r2SCAN gives a (10-17)-oriented surface of rhombohedral scandium nitride (Sc2N) (space group R-3m, No. 166) a surface energy σ of 1.5 J/m².

r2SCAN predicts that the orthorhombic Be2GaGeSiN5 (0 5 1) surface (space group C222, No. 21) has a surface energy σ of 2.6 J/m².

r2SCAN predicts that a (11-20)-oriented surface of hexagonal strontium arsenide (SrAs) (space group P-62m, No. 189) has a surface energy σ of 0.7 J/m².

r²SCAN+rVV10 gives the (001) surface of Cu2WTe4 (space group I-42m) a surface energy σ of 0.2 J/m².